GGA-PBEsol predicts that SnMg2SiN4 (space group I-4) (+2% biaxial strain in the (001) plane) has an a of 4.805 Å, a lattice parameter c of 8.540 Å, a D_calc of 4.235 g/cm³, a mean NN distance of 1.892 Å, a minimum first-shell distance around Mg of 2.086 Å and a longest Mg–neighbour distance in the first coordination sphere of 2.139 Å. LDA gives AgRuO3 (space group Fd-3m) (+0.5% uniaxial strain along [111]) an a of 9.894 Å, a D_calc of 7.048 g/cm³, a mean NN distance of 2.012 Å, a minimum first-shell distance around Ru of 1.900 Å, a longest Ru–neighbour distance in the first coordination sphere of 1.907 Å and a ⟨ε⊥⟩ of -0.143 %. GGA-PBEsol gives Zn3Mg5O8 (space group R3m) (-2.25% biaxial strain in the (0001) plane) an a of 2.929 Å, a lattice parameter c of 59.27 Å, a D_calc of 5.040 g/cm³, a mean NN distance of 2.087 Å, a minimum first-shell distance around Mg of 2.073 Å and a longest Mg–neighbour distance in the first coordination sphere of 2.088 Å. PBE+D3(BJ) gives SnHfO4 (space group P-3m1) (-2% biaxial strain in the (0001) plane) an a of 3.160 Å, a lattice parameter c of 9.317 Å, a D_calc of 7.444 g/cm³, a mean NN distance of 2.090 Å, a minimum first-shell distance around Sn of 2.100 Å and a longest Sn–neighbour distance in the first coordination sphere of 2.100 Å. r²SCAN gives AlGa2As2Sb (space group P3m1) (+1% uniaxial strain along [11-20]) an a of 4.123 Å, a lattice parameter c of 10.10 Å, a D_calc of 4.861 g/cm³, a mean NN distance of 2.486 Å, a minimum first-shell distance around Ga of 2.448 Å and a longest Ga–neighbour distance in the first coordination sphere of 2.584 Å. GGA-PBE predicts that Al3As2Sb (space group P3m1) (-1.5% biaxial strain in the (11-20) plane) has an a of 4.135 Å, a lattice parameter c of 10.08 Å, a D_calc of 3.877 g/cm³, a mean NN distance of 2.491 Å, a minimum first-shell distance around Al of 2.460 Å and a longest Al–neighbour distance in the first coordination sphere of 2.654 Å. r²SCAN predicts that NbTaC2 (space group P4/mmm) (at 10 GPa) has an a of 3.134 Å, a lattice parameter c of 4.431 Å, a D_calc of 11.37 g/cm³, a mean NN distance of 2.215 Å, a minimum first-shell distance around C of 2.215 Å and a longest C–neighbour distance in the first coordination sphere of 2.216 Å. PBE+D3(BJ) predicts that Mo4SSe7 (space group Cm) has an a of 25.95 Å, a cell parameter along the b axis of 3.261 Å, a lattice parameter c of 5.647 Å, a D_calc of 6.897 g/cm³, a mean NN distance of 2.495 Å and an angle β between the conventional lattice vectors a and c of 102.6 deg.